Computed values

## Pt2Si (I4/mmm), (101) surface, 9.9 Å film
GGA-PBE results
mean nearest-neighbour distance: 2.419 Å
film thickness t from the outermost nuclear positions: 7.769 Å
shortest nearest-neighbor distance: 2.383 Å

## AgCuSn intermetallic (I4/mmm, tetragonal), (001)-oriented surface, slab thickness = 6.3 Å
r²SCAN results
mean nearest-neighbour distance: 2.687 Å
film thickness t from the outermost nuclear positions: 3.504 Å
shortest nearest-neighbor distance: 2.666 Å

## ordered NaCl$_{0.5}$Br$_{0.5}$ (R$\bar{3}$m, rhombohedral), (11$\bar{2}$0)-oriented surface, slab thickness = 11.9 Å
DFT-LDA results
mean nearest-neighbour distance: 2.722 Å
film thickness t from the outermost nuclear positions: 10.21 Å
shortest nearest-neighbor distance: 2.663 Å

## TaMoN2, (10-10) film, about 8 Å thick, with P for the outermost N
GGA-PBE results
mean nearest-neighbour distance: 2.201 Å
out-of-plane distance between the outermost atoms: 7.921 Å
shortest interatomic distance between a substituted site and the remainder of the film: 2.535 Å

## monoclinic CoGe, (010)-oriented surface, slab thickness = 9.3 Å
GGA-PBEsol results
mean nearest-neighbour distance: 2.338 Å
film thickness t from the outermost nuclear positions: 7.460 Å
shortest nearest-neighbor distance: 2.295 Å

## Mn$_{2}$AlB$_{2}$ MAB phase, (100)-oriented surface, slab thickness = 7.2 Å
GGA-PBEsol results
mean nearest-neighbour distance: 1.997 Å
film thickness t from the outermost nuclear positions: 5.853 Å
shortest nearest-neighbor distance: 1.748 Å

## ordered Mg$_{0.6}$Zn$_{0.4}$O (C2/m, monoclinic), (100)-oriented surface, slab thickness = 4.3 Å
DFT-LDA results
mean nearest-neighbour distance: 1.871 Å
film thickness t from the outermost nuclear positions: 3.209 Å
shortest nearest-neighbor distance: 1.826 Å

## PtNi$_{2}$ intermetallic (I4/mmm, tetragonal), (110)-oriented surface, slab thickness = 3.7 Å
GGA-PBEsol results
mean nearest-neighbour distance: 2.386 Å
film thickness t from the outermost nuclear positions: 1.902 Å
shortest nearest-neighbor distance: 2.325 Å